First-principles data

DFT-r2SCAN run on C2Ga2MnV3 [P3m1, #156], neutral H interstitial, 32 atoms/cell (remark: doubtful) finished: total magnetization of the cell = 11.19 μB
DFT (LDA) run on alpha-cristobalite GeO2 [P41212], Fe substituting for Ge, 1 in 8 finished: total magnetization of the cell = 4 μB, highest spin magnetic moment among all atomic sites = 3.136 μB
MS-B86bl run on M-yttrium orthotantalate, substitutional Ca impurity at the Ta site, 1 in every 4 substituted finished: total magnetization of the cell = 3.001 μB, highest spin magnetic moment among all atomic sites = 0.551 μB
r2SCAN+D3(BJ) run on ordered Zr0.5Ti0.5Zn2 [F-43m, #216], neutral Zr vacancy, 24 atoms/cell (remark: doubtful) finished: total magnetization of the cell = 8.279 μB
mTASK run on S2Se2SnZr [P-3m1, #164], substitutional Sb impurity at the Sn site, 1 in every 4 substituted (remark: doubtful: the moment doesn't fit the electron count, so bands are partly filled on this k-mesh) finished: total magnetization of the cell = 0.556 μB, highest spin magnetic moment among all atomic sites = 0.101 μB
HSEsol run on BiIn3Te2 [I4/mmm, #139], substitutional Fe impurity at the In site (next to 4 Bi and 2 Te), 1 in every 15 substituted finished: total magnetization of the cell = 3.556 μB, highest spin magnetic moment among all atomic sites = 3.461 μB
rMS-RPBEl run on BiSO [I4/mmm], neutral Bi vacancy, 30-atom cell (remark: doubtful) finished: total magnetization of the cell = 0.003 μB, highest spin magnetic moment among all atomic sites = 0.000 μB
AM05 run on AgF6RbSi [P312, #149], neutral H interstitial, 27 atoms/cell finished: total magnetization of the cell = 1 μB, highest spin magnetic moment among all atomic sites = 0.315 μB
DFT-HSE06 run on Cr2NiS4 [Fd-3m, #227], neutral S vacancy, 28 atoms/cell (remark: doubtful) finished: total magnetization of the cell = 18 μB, highest spin magnetic moment among all atomic sites = 3.096 μB
SOGGA run on SiO2 [Ibam], Be substituting for Si (site 2 of 2), 1 in 12 finished: total magnetization of the cell = 1.999 μB, highest spin magnetic moment among all atomic sites = 0.495 μB
AK13 run on orthorhombic perovskite scandium chromite, neutral O vacancy (site 2 of 2), 40 atoms/cell (remark: not the ground state) finished: total magnetization of the cell = 24 μB, highest spin magnetic moment among all atomic sites = 3.092 μB
DFT-PBEsol run on monoclinic Ba2BiO6Ta, substitutional H impurity at the O site (4-fold site), 1 in every 18 substituted finished: total magnetization of the cell = 1 μB, highest spin magnetic moment among all atomic sites = 0.154 μB
GAM run on CdGeO4Zn [Cm, #8], neutral F interstitial, 28 atoms/cell finished: total magnetization of the cell = 1 μB, highest spin magnetic moment among all atomic sites = 0.128 μB
HISS run on MnTe4Ti [P-3m1, #164], neutral Ti vacancy, 24 atoms/cell finished: total magnetization of the cell = 11.33 μB, highest spin magnetic moment among all atomic sites = 4.131 μB
optPBE-vdW run on I4O3W2 [P-1, #2], substitutional Se impurity at the I site (site 3 of 3), 1 in every 16 substituted (remark: doubtful: the moment doesn't fit the electron count, so bands are partly filled on this k-mesh) finished: total magnetization of the cell = 0.888 μB, highest spin magnetic moment among all atomic sites = 0.172 μB
DFT-r2SCAN run on ilmenite-type calcium tin oxide, substitutional Mo impurity at the Ca site, 1 in every 8 substituted (remark: doubtful: the moment doesn't fit the electron count, so bands are partly filled on this k-mesh) finished: total magnetization of the cell = 2.963 μB, highest spin magnetic moment among all atomic sites = 2.001 μB
DFT (LDA) run on GeS2 (germanium(IV) sulfide) [I-42d, #122], substitutional vanadium impurity at the Ge site, 1 in every 16 substituted finished: total magnetization of the cell = 1 μB, highest spin magnetic moment among all atomic sites = 0.849 μB
DFT-PBEsol run on CsCrI3 (caesium chromium triiodide) [Pbcn, #60], substitutional Se impurity at the I site (site 1 of 2), 1 in every 24 substituted finished: total magnetization of the cell = 31 μB, highest spin magnetic moment among all atomic sites = 3.711 μB
mBJ run on X2-yttrium monosilicate, substitutional Pb impurity at the Y site (6-fold site), 1 in every 8 substituted finished: total magnetization of the cell = 1 μB, highest spin magnetic moment among all atomic sites = 0.258 μB
DFT-PBEsol run on BeCu2S4Si [I-42m, #121], substitutional Co impurity at the Cu site, 1 in every 10 substituted finished: total magnetization of the cell = 2 μB, highest spin magnetic moment among all atomic sites = 1.456 μB
r2SCAN+rVV10 run on MnWO4 (manganese(II) tungstate) [Cmcm, #63], neutral W self-interstitial, 36 atoms/cell (remark: not the ground state) finished: total magnetization of the cell = 30 μB, highest spin magnetic moment among all atomic sites = 4.307 μB
PBEsol+D3(BJ) run on Na4BeAlSi4O12Cl [I-4], Cd substituting for Na, 1 in 8 finished: total magnetization of the cell = 1 μB, highest spin magnetic moment among all atomic sites = 0.243 μB
vdW-DF2 run on Na2S6Sn2Zn [Fdd2, #43], substitutional In impurity at the Sn site, 1 in every 8 substituted finished: total magnetization of the cell = 0.996 μB, highest spin magnetic moment among all atomic sites = 0.363 μB
DFT-r2SCAN run on Ca3O6Ru [R-3, #148], substitutional N impurity at the O site (site 2 of 2), 1 in every 24 substituted finished: total magnetization of the cell = 7 μB, highest spin magnetic moment among all atomic sites = 1.325 μB
DFT (LDA) run on Br6GeMn2 [C2/m, #12], substitutional Se impurity at the Br site (next to 2 Ge and 1 Mn), 1 in every 24 substituted finished: total magnetization of the cell = 39 μB, highest spin magnetic moment among all atomic sites = 4.576 μB
TASK run on Ca2Ru3O8 [P1], V substituting for Ru (site 2 of 3), 1 in 6 finished: total magnetization of the cell = 5 μB, highest spin magnetic moment among all atomic sites = 1.664 μB
DFT-r2SCAN run on InAl3N4 [P21], Si substituting for N (site 1 of 4), 1 in 16 finished: total magnetization of the cell = 1 μB, highest spin magnetic moment among all atomic sites = 0.280 μB
DFT-HSE06 run on CdO [Fm-3m], Ni substituting for Cd, 1 in 16 finished: total magnetization of the cell = 2 μB, highest spin magnetic moment among all atomic sites = 1.758 μB
DFT-r2SCAN run on benitoite-type BaO9Si4, substitutional Zn impurity at the Si site (6-fold site), 1 in every 8 substituted finished: total magnetization of the cell = 2 μB, highest spin magnetic moment among all atomic sites = 0.243 μB
r2SCAN+D3(BJ)-ATM run on SnGe4SiN8 [I-4], neutral Ge vacancy, 28-atom cell finished: total magnetization of the cell = 4 μB, highest spin magnetic moment among all atomic sites = 0.644 μB
DFT-r2SCAN run on wolframite-type scandium orthotantalate [P2/c, #13], substitutional Lu impurity at the Ta site, Lu doping level: 12.5% finished: total magnetization of the cell = 2 μB, highest spin magnetic moment among all atomic sites = 0.685 μB
MS1 run on FeMnSnTa [F-43m, #216], neutral Mn vacancy, 32 atoms/cell (remark: doubtful: the moment doesn't fit the electron count, so bands are partly filled on this k-mesh) finished: total magnetization of the cell = 30.01 μB, highest spin magnetic moment among all atomic sites = 2.925 μB